{"compound": "a free-standing (101) film of 8 cation layers cut from polar orthorhombic (Pca21) Hf0.5Zr0.5O2", "system": "polar axis c, Hf and Zr in alternate planes, with 3 NH3 taken up on each face per 37 Å² cell", "method": "r2SCAN+rVV10", "remark": "not checked against measurements", "ΔE_bulk of the parent phase relative to the m-phase (P21/c) [meV per cation]": 38.7}